Calculated properties

Compound; Symmetry; Method; Remark; Top optical phonon [cm⁻¹]
trigonal NaLi3(SO4)2; P3, No. 143; r2SCAN; without LO-TO splitting; 1213
trigonal K2ThSb2; P-3m1, No. 164; r2SCAN+rVV10; without LO-TO splitting; 147